Simulation summary

- Sn$_3$S$_4$ (tin sulfide) [C2/m]: r2SCAN+rVV10 density 4.75 g/cm³, energy above competing phases 90 meV/atom, cohesive energy 3.68 eV/atom